DFT results

amorphous SiO2 with 4.1 OH per nm², etch step (*O)3SiF + HF(g) + H2O(g) → (*O)2SiF2 + *OH + H2O(g) (HF breaking the Si-O back bond, with H2O as the proton's relay), at a site where one Si atom starts bonded to F at 1.59, O at 1.60, O at 1.62, O at 1.63 Å, 1.45 nm² cell by rev-vdW-DF2//r2SCAN+rVV10 (remark: not checked against measurements; a better way to the gas may need less; one patch of a glass that a learned potential made; one site of one small amorphous model; the reference surface relaxed to a lower form; the surface is metastable, as it has a lower form) → ΔE_des of the gaseous product 0.58 eV
silicon (001)-2x1 passivated with hydrogen except at the sites involved, reaction SnH2* → Sn* + H2(g) (elimination from an adsorbed fragment; the group's H leaves with one of its own H atoms) bridging neighbouring atoms of two dimers in one row (Si and Si), 2.36 nm² surface cell by HSE06-D3(BJ)//r2SCAN+rVV10 with a CCSD(T) cluster correction (remark: not checked against measurements; includes a rearrangement after desorption) → volatile by-product desorption energy -0.33 eV